{"compound": "hexagonal Cu3 Ga1 Mg2", "space_group": "P63/mmc", "system": "tin incorporated on the gallium sublattice (SnGa), Sn doping level: 25%", "method": "TPSS", "remark": "doubtful", "average DOS within approximately ±0.4 eV of the Fermi level [states/eV per atom]": 0.283}
{"compound": "rhombohedral Ga1 Hf2 N1", "space_group": "R-3m", "system": "lead incorporated on the hafnium sublattice (PbHf), 1-in-14 replacement", "method": "optB88-vdW", "average DOS within approximately ±0.4 eV of the Fermi level [states/eV per atom]": 0.366}
{"compound": "L12 CoPt3", "system": "molybdenum incorporated on the platinum sublattice (MoPt), 1-in-24 replacement", "method": "PBEsol", "unit cell dimension a [Å]": 3.827, "average distance from the impurity site to the 12 nearest atoms [Å]": 2.673, "relative change in mean atomic volume [%]": -0.225}
{"compound": "(100) tetragonal La1 Mg1 Sn1 surface", "space_group": "P4/nmm", "system": "d_slab = 9.2 Å", "method": "r²SCAN+SOC", "work function Φ [eV]": 3.41}
{"compound": "BaPdAg2", "space_group": "R-3m", "method": "HSE06", "remark": "doubtful: it includes the strain energy of another functional's geometry", "E_f [eV/atom]": -0.30}
{"compound": "orthorhombic Pt3 Ti5", "space_group": "Cmmm", "method": "WC", "average DOS within approximately ±0.4 eV of the Fermi level [states/eV per atom]": 1.304}
{"compound": "SrPdIn4", "space_group": "Cmcm", "method": "HSE06", "E_f [eV/atom]": -0.56}
{"compound": "hexagonal Au1 Ga1 Hf4 N2", "space_group": "P-6m2", "method": "MACE-MPA-0 (machine-learned potential)", "softest optical mode frequency at q = 0 (negative if unstable) [cm-1]": 41.90}
{"compound": "scheelite-type barium molybdate", "system": "titanium incorporated on the molybdenum sublattice (TiMo), 1-in-4 replacement", "method": "PBEsol", "energy of substitution [eV]": 2.60}
{"compound": "triclinic F2 Nb1 S2", "space_group": "P-1", "method": "r²SCAN+D3(BJ)", "calculated band-gap energy [eV]": 1.80}
{"compound": "rhombohedral Ge1 N3 Sr3", "space_group": "R-3", "method": "r2SCAN", "E_f [eV/atom]": -0.84}
{"compound": "tetragonal ordered Cd0.8Zn0.2Se", "space_group": "I-4", "method": "Stillinger-Weber (force field)", "elastic tensor component C44 [GPa]": 35.75, "ω_max(Γ) of the simulation cell [cm-1]": 299.9, "ν_H": 0.266, "polycrystalline longitudinal sound velocity [km/s]": 4.157, "shear sound speed (polycrystalline) [km/s]": 2.347, "Debye temperature (elastic) [K]": 260.3}
{"compound": "triclinic C8 Hf2 Mo3 Ta3", "space_group": "P1", "system": "neutral molybdenum antisite on the tantalum site (MoTa) (site 2 of 3), 32-site supercell, all Δμ = 0 relative to the elemental phases", "method": "PET-OMAD-S (machine-learned potential)", "defect formation enthalpy ΔH_f [eV]": 1.63}
{"compound": "BaSc2O4", "space_group": "Cmcm", "system": "S substituting for O (next to 3 Sc), 1 in 24", "method": "PBEsol", "remark": "doubtful: the cell isn't fully relaxed", "calculated widest DOS gap near the Fermi level E_F [eV]": 1.864, "calculated energy separation between the highest filled and lowest empty states [eV]": 1.864}
{"compound": "orthorhombic Al1 N1 Zr3", "space_group": "Cmcm", "system": "lead incorporated on the zirconium sublattice (PbZr) (14-fold site), Pb doping level: 16.7%", "method": "r2SCAN", "unit cell dimension a [Å]": 3.305, "lattice parameter b [Å]": 11.60, "c lattice constant [Å]": 9.607, "average distance from the impurity site to the 2 nearest atoms [Å]": 2.672, "relative change in mean atomic volume [%]": 5.237}
{"compound": "monoclinic C5 Si4 Ti1", "space_group": "Cm", "method": "TASK", "calculated widest DOS gap near the Fermi level E_F [eV]": 1.981, "calculated energy separation between the highest filled and lowest empty states [eV]": 1.981}
{"compound": "SrAuIn2Ge", "space_group": "I4mm", "system": "Hf substituting for Sr, 1 in 5", "method": "PBEsol", "unit cell dimension a [Å]": 4.456, "c lattice constant [Å]": 11.83, "average distance from the impurity site to the 16 nearest atoms [Å]": 3.516, "relative change in mean atomic volume [%]": -2.427}
{"compound": "GdSI", "space_group": "Pmmn", "method": "PET-OMat-S+D3(BJ) (machine-learned potential)", "average volume per atom [Å^3/atom]": 33.9}
{"compound": "tetragonal Co2 Ni1 Pt1", "space_group": "I4/mmm", "system": "neutral platinum antisite on the cobalt site (PtCo), 36-atom supercell", "method": "r2SCAN", "average DOS within approximately ±0.4 eV of the Fermi level [states/eV per atom]": 0.800, "DOS spin polarization near E_F [%]": -64.39, "total spin magnetic moment of the cell [Bohr magnetons]": 44.01, "max. atomic spin moment m_s [Bohr magnetons]": 2.092}
{"compound": "L21 Co2FeSi", "system": "arsenic incorporated on the iron sublattice (AsFe), 1-in-8 replacement", "method": "MACE-MPA-0 (machine-learned potential)", "energy of substitution [eV]": 1.04}
{"compound": "orthorhombic Al1 Hg2 K1 S4", "space_group": "I222", "method": "PBEsol", "softest optical mode frequency at q = 0 (negative if unstable) [cm-1]": 34.92}
{"compound": "MnAl6", "space_group": "Cmcm", "system": "Ge substituting for Mn, 1 in 6", "method": "HSE06", "energy of substitution [eV]": 1.37}
{"compound": "CdCo3O4", "space_group": "Pm-3m", "method": "PET-OMat-S (machine-learned potential)", "remark": "not the ground state", "average volume per atom [Å^3/atom]": 11.1}
{"compound": "EuNiGe3", "space_group": "I4mm", "system": "(100) surface, 8.6 Å film", "method": "HSE06", "average DOS within approximately ±0.2 eV of the Fermi level [states/eV per atom]": 0.352, "DOS spin polarization near E_F [%]": 12.83, "max. atomic spin moment m_s [Bohr magnetons]": 6.931}
{"compound": "cubic Co4 Hf1 V1", "space_group": "F-43m", "system": "neutral vacant cobalt site (Va_{Co}), 24-atom supercell", "method": "r2SCAN", "remark": "doubtful", "total spin magnetic moment of the cell [Bohr magnetons]": 28.8, "max. atomic spin moment m_s [Bohr magnetons]": 1.807}
{"compound": "TaCo3", "space_group": "I4/mmm", "method": "HSE06", "total magnetic moment per atom [μB per atom]": 0.90}
{"compound": "tetragonal Cd2 Ge1 Se4", "space_group": "I-4", "method": "HSE06", "unit cell dimension a [Å]": 5.753, "c lattice constant [Å]": 11.60}
{"compound": "cubic Bi2 Pd1", "space_group": "Pa-3", "method": "r2SCAN", "average DOS within approximately ±0.4 eV of the Fermi level [states/eV per atom]": 0.438}
{"compound": "monoclinic Au1 Ca1 Cu1 Se4 Si1", "space_group": "C2", "method": "PBEsol+D3(BJ)", "remark": "doubtful: it relaxed to a cell whose proportions differ from the given one's by over 8%", "E_f [eV/atom]": -0.60}
{"compound": "FeRhNi2", "space_group": "I4/mmm", "system": "(100) surface, 3.6 Å film", "method": "HSE06", "average DOS within approximately ±0.2 eV of the Fermi level [states/eV per atom]": 0.339, "DOS spin polarization near E_F [%]": -35.66, "max. atomic spin moment m_s [Bohr magnetons]": 3.503}
{"compound": "(110) cubic Cu1 La1 Ru1 Y1 surface", "space_group": "F-43m", "system": "d_slab = 12.2 Å", "method": "WC", "remark": "doubtful: it includes the strain energy of another functional's geometry", "surface energy [J/m^2]": 1.23}
{"compound": "rhombohedral Au3 S1 Se3 Ta1", "space_group": "R3m", "method": "HSE06", "average volume per atom [Å^3/atom]": 28.0}